First-principles data

We ran HSE06 on vacant O site near the boundary between non-crystalline SiO2 and non-crystalline InGaZnO4 (model 2) (1.8 Å into the amorphous SiO2 from interface 1, total charge 0, reaction: among the atoms of Si-Si + H2S, a step that breaks In-O, In-O, In-O, Zn-O, O-H and Si-S and forms In-O, In-O, In-O, In-S, Zn-S, Zn-O and Si-H) (remark: one path at one site in one model; may include a change elsewhere in the stack; only one step of a longer route, starting from an intermediate; not checked against measurements) and found that its relative energy of the final state (zero: separated neutral site and H2S gas molecule) is -3.01 eV.